Calculated properties

Task: estimate the r2SCAN meta-GGA result for ZnTiNb2O8 in P2 (remark: signs depend on the cell's orientation).
Answer: piezoelectric tensor component e14 2.13 C m⁻², piezoelectric tensor component e16 -0.05 C m⁻², piezoelectric tensor component e21 0.00 C m⁻², piezoelectric tensor component e22 0.16 C m⁻², piezoelectric tensor component e23 0.27 C m⁻² and piezoelectric tensor component e25 0.78 C m⁻²

Q: What does r2SCAN meta-GGA give for monoclinic O7P2Si?
A: The E_form is -2.5 eV per atom.